## a 5-atom Sn cluster on W(110), with half a layer of O in threefold hollows (2×1), lowest form found, unreacted with the surface
DFT (PBEsol) results
remark: the same calculation in r2SCAN+rVV10 missed its lab check; a larger cell may hold a lower, longer shape; the flat form isn't level
detachment energy of one atom to an isolated adatom: 0.14 eV

## Zn_5 on clean Ge(100)-p(2×2) with buckled dimers, most stable cluster geometry obtained, surface reaction not included
DFT (PBEsol) results
remark: the same calculation in r2SCAN+rVV10 missed its lab check; may include a change of the surface itself
detachment energy of one atom to an isolated adatom: 0.76 eV

## Re_n cluster (n = 6) adsorbed on a 1T-phase HfS₂ monolayer, most stable cluster geometry obtained, surface reaction not included
r²SCAN+rVV10 results
remark: this method missed its lab check; a much lower form may have been missed; a larger cell may hold a lower, longer shape; rests on an intact structure that is metastable against reacting with the surface; the program warned about an electronic state; the flat form isn't level
detachment energy of one atom to an isolated adatom: 2.45 eV

## gold cluster (n = 5) on a bare RuAl(110) substrate, most stable cluster geometry obtained, surface reaction not included
r²SCAN+rVV10 results
remark: this method missed its lab check; a larger cell may hold a lower, longer shape; the program warned about an electronic state; the slab's magnetism may be an artefact
detachment energy of one atom to an isolated adatom: 0.33 eV

## Zn_5 supported on the 0.5 ML (2×1) phase of O chemisorbed in the threefold hollows of Mo(110), most stable cluster geometry obtained, surface reaction not included
r²SCAN+rVV10 results
remark: this method missed its lab check; a larger cell may hold a lower, longer shape; rests on an intact structure that is metastable against reacting with the surface; the flat form isn't level
detachment energy of one atom to an isolated adatom: 0.51 eV

## Rh3 adsorbed on NH₂-terminated α-cristobalite SiO₂(101) with 4.9 groups per nm², most stable cluster geometry obtained, surface reaction not included
r²SCAN+rVV10 results
remark: this method missed its lab check; may include a change of the surface itself; an atom lies within the surface; rests on an intact structure that is metastable against reacting with the surface; the surface is metastable, as it has a lower form
detachment energy of one atom to an isolated adatom: 0.41 eV